{"formula": "bare θ-TaN(0001), ending in Ta", "case": "Cl atom (bonded to 3 Ta of the surface) of reacted SiMe3Cl (split into C2H6Si (on Ta), CH3 (on Ta) and Cl (on Ta)), adsorbed at a surface density of 1.12 × 10¹⁴ per cm²", "xc": "RPBE ΔSCF on r2SCAN+rVV10 geometries", "remark": "its lab check passed, but had no case like this; the surface is metastable, as it has a lower form; other products may be lower", "binding energy of the Cl 2p3/2 photoemission line (zero at the Fermi level, calibrated using one measured line) [eV]": 199.77}
{"formula": "pristine AlN(10-10)", "case": "ordered monolayer of the thiol C11H24OS (R-SH → RS* + H*, R = 11-hydroxyundecyl, H* on a surface anion), surface density 3.24 molecules per nm², 1 in each cell", "xc": "rev-vdW-DF2", "remark": "this kind of calculation missed its lab check; such changes were mostly too negative", "WF shift vs. uncoated substrate (flat-band vacuum-level step) [eV]": -1.72}
{"formula": "Ga2O3 with an amorphous structure", "case": "Ga atom (neighbours O at 1.82, 1.85, 1.96 and 1.97 Å; nearest metal Ga at 3.14 Å; 3.32 Å from the defect) at an O vacancy (charge +2; the missing O was bonded to 3 Ga; nearest metals Ga at 1.6 Å, Ga at 2.5 Å, Ga at 2.7 Å, Ga at 3.2 Å and Ga at 3.3 Å)", "xc": "HSE06 on r2SCAN geometries", "remark": "such values missed their lab check; a learned potential made the glass", "C_Q(⁷¹Ga) [MHz]": -22.7, "EFG tensor asymmetry": 0.81}
{"formula": "monoclinic ZrO2", "sg": "P21/c", "case": "Y on Zr's site next to a vacancy of O, charge 0, spin 1/2, on the O site with 3 Zr at a mean 2.09 Å, about C1 symmetry, nucleus: Zr with 6 O at 2.05 to 2.27 Å, 3.49 Å from the atom with the most spin", "xc": "PBEsol on HSE06 geometries", "remark": "hardly checked against measurements for such a metal; the orbital term is left out, and may be large; the isotropic part lacks core polarization", "⁹¹Zr dipolar hyperfine term T (A∥ = a_iso + 2T) [MHz]": -11.8}